First-principles data

4H-SiC, Ag atom occupying a Si lattice site, 4H polytype, charge +1, spin 1, on the hexagonal site of Si, about C1 symmetry, nucleus: Si with 4 C at 1.85 to 1.89 Å, 1.85 Å from the atom with the most spin
functional: PBEsol on HSE06 geometries
remark: the isotropic part lacks core polarization
isotropic ²⁹Si hyperfine coupling a: 7.24 MHz
axial ²⁹Si hyperfine coupling b (A∥ = a + 2b): -0.32 MHz